DFT results

Task: estimate the DFT (r2SCAN) result for YAg$_3$P$_2$S$_8$ (C2/c).
Answer: electrons per atom (filled shells, Ag 4d) 9.9, band centre from the valence band top (filled shells, Ag 4d) -3.06 eV, electrons per atom (filled shells, Y 4d) 1.7, electrons per atom (filled shells, P 3p) 2.8, electrons per atom (filled shells, S 3p) 4.6 and band centre from the valence band top (filled shells, S 3p) -2.92 eV

Q: What does DFT (r2SCAN) give for ZnBeSe2 (P-4m2)?
A: The electrons per atom (filled shells, Zn 3d) is 10, the band centre from the valence band top (filled shells, Zn 3d) is -6.46 eV, the electrons per atom (filled shells, Se 4p) is 4.8 and the band centre from the valence band top (filled shells, Se 4p) is -2.72 eV.